Calculated properties

Ru (0001), bare, reaction [C5H7O2]* + Ru(chd)(CO)3 → [C5H7O2]Ru(chd)(CO)2* + CO (Ru(chd)(CO)3 = tricarbonyl(1,3-cyclohexadiene)ruthenium) at a full inhibitor layer of acetylacetone (enol) (bound by Hacac → C5H7O2* + ½ H2; 2.5 per nm²), lateral cell area: 1.57 nm²
functional: rev-vdW-DF2//r2SCAN+rVV10
remark: not checked against measurements
energy of the adsorbed products relative to the separated reactants: 0.75 eV
overall reaction energy, separated reactants to separated products: 0.94 eV

surface reaction cyclo[CH(CH2CH3)CH2CH2CH2CH2CH2](ads) → cyclo[C(CH2CH3)CH2CH2CH2CH2CH2](ads) + H(ads) on Mo(110)
functional: r2SCAN+rVV10//rev-vdW-DF2
remark: not checked against measurements
ΔE_rxn (species adsorbed separately): -0.19 eV